First-principles data

SiH2Cl2 on the Si-terminated RhSi(011) surface (MnP type, axes b < a < c) with a precoverage of 10.1 F per nm², cell cross-section 1.58 nm^2 by rev-vdW-DF2 (remark: the surface itself rearranges; the layer rearranges into a lower form than its reference; the layer has a lower arrangement that the search missed; may include a further rebuilding of the surface) -> net adsorbate charge (Bader partitioning of the electron density) 0.13 e, work-function difference between the surface with and without the adsorbate -0.20 eV, highest harmonic wavenumber of the adsorbate 2252 cm^-1
vapor-phase abstraction reaction of SiCl(CH3)3 with bromine atoms producing SiCl(CH2)(CH3)2 and HBr by ωB97M-V//ωB97X-D3(BJ) -> Eckart κ(T) for the highest transition state at T = 100 °C 1, Eckart κ(T) for the highest transition state at T = 200 °C 1, Eckart κ(T) for the highest transition state at T = 300 °C 1, Eckart κ(T) for the highest transition state at T = 400 °C 1
iron cluster containing 2 atoms on alpha-cristobalite SiO2(101), single silanol density 4.9 per nm², not reacted with the substrate by PBEsol (remark: the same calculation in r2SCAN+rVV10 missed its lab check; may include a change of the surface itself; rests on an intact structure that is metastable against reacting with the surface) -> heaped or upright form energy, taken relative to the flat-lying form -0.21 eV
Al(CH3)3 adsorbed on Al-terminated RuAl(100) precovered with 1.9 PF3 per nm², 1.07 nm² cell by RPBE//rev-vdW-DF2 (remark: the same calculation in rev-vdW-DF2 missed its lab check on clean surfaces; an adsorbed state may be short-lived) -> adsorption energy, with more negative values meaning stronger binding -0.62 eV, adsorption energy difference from the bare surface (positive if weaker) -0.07 eV
the aqueous cleavage of the Ge-O bond of Ge(OH)F2-OSiH3 (a cluster model of SiGe's oxide) by water, 3 further explicit waters, in pure water, associative path by ωB97M-V/SMD//B3LYP-D4 (remark: this method missed its lab check) -> gas-phase electronic contribution to the activation free energy at 25 °C 61.7 kJ mol⁻¹, implicit solvation contribution to the free energy barrier at 25 °C -29.0 kJ mol⁻¹, contribution of the zero-point energy change to the free energy of activation at 25 °C -6.2 kJ mol⁻¹, thermal enthalpy correction to ΔG‡ (excluding ZPE) at 25 °C 1.2 kJ mol⁻¹, entropic contribution (−TΔS‡) to the Gibbs free energy of activation at 25 °C -1.6 kJ mol⁻¹
clean (000-1) surface of AlN with aluminum adatoms in a 2×2 pattern, reaction AlCl3(g) → AlCl2* + Cl* (dissociative adsorption; AlCl2 goes to the N rest atom and Cl to the Al adatom) at an adatom and the nearest rest atom (bare Al and bare N), slab area 1.00 nm² per cell by r²SCAN+rVV10 (remark: so low a frequency is only rough) -> lower limit for the imaginary reaction-coordinate frequency of the activated complex 147 cm^-1
the reaction cyclo[C(CH2CH3)(SiCl2)CHCHCHCH]* → (EtCp)* + SiCl2* on Ni/Si-terminated NiSi(010) (axes b < a < c) by harmonic transition-state theory on rev-vdW-DF2 (remark: this method missed its lab check on barriers) -> log10 of the forward rate constant in s⁻¹ at 200 °C 1.2, log10 of the forward rate constant in s⁻¹ at 300 °C 3.3, log10 of the forward rate constant in s⁻¹ at 400 °C 4.7, base-10 logarithm of the per-site reverse rate constant in s⁻¹ at 300 °C and unit coverages 0.5
otherwise H-covered Si(001)-2×1, band of the scissor of GeH2 bonded to two Ge (one mode per cell) at the reacting site after the step Ge2H6(g) → Ge2H5* + H* (at the two atoms of one dimer (bare Si and bare Ge)), 2.4 nm² cell by rev-vdW-DF2 (remark: the product may have lower forms) -> harmonic frequency ω 828 cm^-1